When monoclinic Au₂HgSiSSe₃ [Cm] is calculated with PBEsol+D3 (remark: doubtful: it includes the strain energy of another functional's geometry), the formation energy is -0.16 eV/atom.

We ran HSE on orthorhombic Ag₄Au₂Cu [Immm] and found that its formation energy is -0.01 eV/atom.

We ran GGA-PBEsol on cubic Rb₂MgCdF₆ [Fm3̄m] and found that its formation energy is -2.86 eV/atom.

We ran SevenNet-0 (machine-learned potential) on HfTiPd [Pnma] and found that its formation energy is -0.49 eV/atom.

When AlAs is calculated with PBEsol+SOC (remark: doubtful: it includes the strain energy of another functional's geometry), the formation energy is -0.43 eV/atom. In the lab, AlAs (F-43m) shows a formation enthalpy of -27.8 kcal/mol (298 K).

We ran HSE on orthorhombic Ag₃AuCu₂Ga₄ [Amm2] (remark: doubtful: it includes the strain energy of another functional's geometry) and found that its formation energy is -0.04 eV/atom.

We ran HSE on cubic VCo₃Se₄ [P4̄3m] and found that its formation energy is -0.12 eV/atom.

When orthorhombic Cu₂HgSnSe₂S₂ [Fmm2] is calculated with LAK (remark: doubtful: it includes the strain energy of another functional's geometry), the formation energy is -0.35 eV/atom.

When hexagonal SrTa₄O₁₁ [P6₃22] is calculated with DFT-LDA (remark: doubtful: it includes the strain energy of another functional's geometry), the formation energy is -3.36 eV/atom.

When monoclinic Au₄Cu₂LiZn₂ [C2/m] is calculated with HSE, the formation energy is -0.24 eV/atom.

We ran SevenNet-0 (machine-learned potential) on Co3Ni3Cu [R3m] and found that its formation energy is 0.04 eV/atom.

When trigonal NiAu₂Sb₆ [P3̄1m] is calculated with HSE (remark: doubtful: it includes the strain energy of another functional's geometry), the formation energy is -0.04 eV/atom.

We ran r²SCAN+D3(BJ) on cubic Sc₆In₂O [Fm3̄m] and found that its formation energy is -1.08 eV/atom.

When tetragonal IrRhCo₂Al₄ [P4/mmm] is calculated with MACE-MPA-0 (machine-learned potential), the formation energy is -0.80 eV/atom.

When tetragonal TaRhNiZn [I4̄m2] is calculated with r²SCAN, the formation energy is -0.43 eV/atom.

When monoclinic Zn₂Ge₂P₃Sb [C2] is calculated with HSE, the formation energy is -0.19 eV/atom.